r²SCAN run on an extra Ni atom in amorphous silicon oxycarbide with 9% C and no H, charge -1, mean over cells' lowest sites (remark: this method missed its lab check; the glass is a bond-switching model) finished: separation of the nickel atom from its closest neighbor = 1.90 Å
r²SCAN run on germanium [Fd-3m, No. 227], interstitial nickel atom at a 30° Shockley partial dislocation, Burgers vector 1/6⟨112⟩, line along ⟨110⟩, glide plane (111), core structure: glide set, with its core atoms paired along the line, one defect per 16.1 Å of line finished: shortest bond length of Ni at the dislocation core in the 0 charge state = 2.36 Å, Loewdin partial charge of the nickel atom at the dislocation core, for overall defect charge 0 = 0.51 e, distance r from the core center, most stable site, charge state 0 = 1.1 Å, excess Voronoi cell volume in the defect-free core at its preferred segregation site (charge state 0) = 4.1 %